Calculated properties

[HSE06] m-hafnium oxide, complex formed by an In-on-Hf substitution and a Ta-on-Hf substitution, charge +1, spin 1/2, about C1 symmetry, nucleus: O with 3 Hf at 2.04 to 2.19 Å, 2.7 Å from the atom with the most spin: principal component of A(¹⁷O) with the smallest absolute value = -0.47 MHz, intermediate-magnitude principal value of the ¹⁷O hyperfine tensor = -0.95 MHz, largest-magnitude principal value of the ¹⁷O hyperfine tensor = -32.9 MHz, A_iso^core(¹⁷O) = 9.01 MHz
[HSE06] alpha-Al2O3 (R-3c), C on O's site next to La on Al's site, charge -1, spin 1/2, about C1 symmetry, nucleus: O with 3 Al at 1.80 to 1.93 Å and 1 La at 2.19 Å, 4.26 Å from the atom with the most spin: principal component of A(¹⁷O) with the smallest absolute value = -5.35 MHz, intermediate-magnitude principal value of the ¹⁷O hyperfine tensor = -5.40 MHz, largest-magnitude principal value of the ¹⁷O hyperfine tensor = -12.8 MHz, A_iso^core(¹⁷O) = 1.80 MHz